First-principles data

InGaZnO4 (IGZO) [P2/m, monoclinic], Os replacing Ga (OsGa), Ga and Zn ordered in rows, charge +2, spin 1/2, about Cs symmetry, nucleus: In with 6 O at 2.15 to 2.28 Å, 3.72 Å from the atom with the most spin by HSE06 (remark: the isotropic part lacks core polarization) -> smallest-magnitude principal value of the ¹¹⁵In hyperfine tensor -5.58 MHz, ¹¹⁵In A-tensor principal component (middle in magnitude) -5.80 MHz, largest-magnitude principal value of the ¹¹⁵In hyperfine tensor -6.02 MHz
InP (indium phosphide), vacancy on the In sublattice (VIn), charge -1, spin 1, about C2v symmetry, nucleus: In with 4 P at 2.51 to 2.59 Å, 4.91 Å from the atom with the most spin, mean of 2 alike by HSE06 (remark: a lower, rearranged state exists; the ground state is unsure; the isotropic part lacks core polarization) -> smallest-magnitude principal value of the ¹¹⁵In hyperfine tensor -11.2 MHz, ¹¹⁵In A-tensor principal component (middle in magnitude) -11.5 MHz, largest-magnitude principal value of the ¹¹⁵In hyperfine tensor -12.0 MHz